Computed values

When a neutral Sn-site vacancy (V_Sn) in shandite-type Co₃Sn₂S₂ (site 3a at 0 0 0, Sn-rich) is calculated with r2SCAN, the ΔEf is 2.04 eV. When interstitial Ag diffusion in cubic boron nitride in F-43m (zinc-blende, neutral, unpaired electrons: 1) is calculated with r2SCAN, the ΔEm for 3D migration is 2.86 eV.